First-principles data

[DFT (r2SCAN)] Al₅NiLa₃ (space group #189): Al 3p PDOS per atom integrated over occupied states = 2.2, barycentre of the filled part of the Al 3p band referenced to the Fermi energy = -2.33 eV
[DFT (r2SCAN)] TaO (space group #221): Ta 5d partial density of states at the Fermi level per eV per Ta atom = 0.46, O 2p partial density of states at the Fermi level per eV per O atom = 0.025
[DFT (r2SCAN)] Ag₂MgCa (space group #123): plasma frequency = 6.44 eV, root-mean-square Fermi velocity = 9.10 ×10⁵ m/s, λ × ρ0 = 11.8 ×10⁻¹⁶ Ω m², min. plasma freq. = 6.42 eV, ħω_p (max) = 6.48 eV, ρλ along the most favorable axis = 11.0 ×10⁻¹⁶ Ω m²
[DFT (r2SCAN)] Ni₆Nb₅Ta₂ (space group #166): Ta 5d partial density of states at the Fermi level per eV per Ta atom = 1.00, Nb 4d partial density of states at the Fermi level per eV per Nb atom = 1.03, Ni 3d partial density of states at the Fermi level per eV per Ni atom = 0.81
[DFT (r2SCAN)] Ag₂RbPS₄ (space group #121): energy above the convex hull = 0.0 meV atom⁻¹, atomization energy per atom = 3.30 eV/atom, density = 4.09 g/cm^3
[DFT (r2SCAN)] ZnNi₉Fe₂ (space group #123): average QTAIM atomic volume of Fe = 10.1 Å³, average QTAIM atomic volume of Ni = 11.1 Å³, average QTAIM atomic volume of Zn = 10.5 Å³
[DFT (r2SCAN)] Ga₂Mn₂Sc₂C (space group #12): volume scaling exponent of the magnetic moment = 1.15, bulk modulus = 91.7 GPa
[r2SCAN+rVV10] Rb2PtI5 (space group Cmmm): N(EF) including spin-orbit coupling = 0.09 per eV per atom
[DFT (r2SCAN)] BiIn₁₅ (space group #187): shortest In–In distance = 3.33 angstrom, shortest In–Bi bond length = 3.35 angstrom
[DFT (r2SCAN)] AmCe₅N₆ (space group #12): average QTAIM atomic volume of Ce = 17.9 Å³, average QTAIM atomic volume of Am = 19.4 Å³, average QTAIM atomic volume of N = 14.4 Å³
[DFT (r2SCAN)] CaFeGe (space group P4/nmm): shortest Fe–Ge bond length = 2.52 angstrom, shortest Ca–Ge bond length = 3.07 angstrom
[DFT (r2SCAN)] RuNiCaB₂ (space group #119): optical dielectric constant (real part, 633 nm) = 0.75, dielectric loss factor ε″ at 633 nm wavelength = 15
[DFT (r2SCAN)] Pd₈FeCr₂ (space group #12): Cr 3d partial density of states at the Fermi level per eV per Cr atom = 1.20, Fe 3d partial density of states at the Fermi level per eV per Fe atom = 0.61, Pd 4d partial density of states at the Fermi level per eV per Pd atom = 0.56
[DFT (r2SCAN)] CuNi₂Fe₂ (space group #12): elastic constant C46 = -5.7 GPa
[r2SCAN+rVV10] cubic SnCs₂Br₆: cesium electric field gradient (Vzz) = 0.00 ×10²¹ V/m², tin electric field gradient (Vzz) = 0.00 ×10²¹ V/m², bromine electric field gradient (Vzz) = 36.4 ×10²¹ V/m², asymmetry parameter of the electric field gradient at Br = 0.00, magnitude of CQ(Br) = 272 MHz, Br NQR frequency ν_NQR (highest line) = 136 MHz
[DFT (r2SCAN)] InNi₂Zr₂ (space group #127): rigidity modulus = 63.9 GPa, E-modulus = 166 GPa, lateral contraction ratio ν = 0.30, density = 8.04 g/cm^3, bulk modulus = 139 GPa, universal anisotropy index A^U = 0.07